We ran HSE06+D3(BJ) on HfZr2NbTe8 (space group P2/m) and found that its N(E) within ~0.4 eV of EF is 0.348 states/eV per atom.
When FeMnPt4Ni4 (space group P4mm) is calculated with r²SCAN (remark: not the ground state), the mass density is 14.25 g/cc, the average nearest-neighbour interatomic distance is 2.577 Å, the cell length a is 2.747 Å, the c is 17.39 Å and the average Mn-site bond length (12 nearest neighbors) is 2.725 Å.
We ran r²SCAN on SnTiO3 (space group I4/m) and found that its me* is 1.08 m_e.
When NiTa2O6 (space group Cmmm) is calculated with HSE06 (remark: not the ground state), the calculated VBM–CBM gap is 2.98 eV.
When RbLi2BrCl2 (space group Immm) (uniaxial strain ε = -0.8% along [010]) is calculated with r²SCAN, the average volume per atom is 24.5 Å³/atom.
When CuAu-ordered CuGaS2 is calculated with WC, the second-order elastic constant C13 is 73.80 GPa, the second-order elastic constant C33 is 118.2 GPa, the second-order elastic constant C44 is 48.34 GPa, the νH is 0.324, the aggregate compressional wave velocity VP is 5.539 km s⁻¹ and the speed of sound (shear waves, polycrystal) is 2.828 km s⁻¹.
When UCo2Si2 (space group Fmmm) (+3% biaxial strain in the (001) plane, other dimensions held) is calculated with MACE-MPA-0 (machine-learned potential), the E_strained − E_unstrained is 23.40 meV/atom and the mean in-plane normal stress in the tension-positive convention is 8.129 GPa.
We ran PBEsol on SrNiRuGe2 (space group I-4m2) (+1.6% biaxial strain in the (100) plane) and found that its calculated VBM–CBM gap is 0.00 eV.